DFT results

PBEsol + Landauer transport predicts that Cl at the 52.2° Σ75 (3 -4 0)/(2 -11 10) asymmetric GB in bcc Mo (putative ground state, 1.34 solutes/nm²) (remark: the same calculation in r2SCAN missed its lab check on pure metals' clean boundaries; the solute changed the boundary's structure; a lower structure may exist) has a specific resistance added to the clean boundary's of 0.044 fΩ m², a specific resistance of 0.950 fΩ m², a mean electron reflection probability (incident from the (3 -4 0) grain) of 53.9 %, a mean electron reflection probability (incident from the (2 -11 10) grain) of 53.2 % and a Landauer conductance per area of 0.5643 ×10¹⁵ S/m².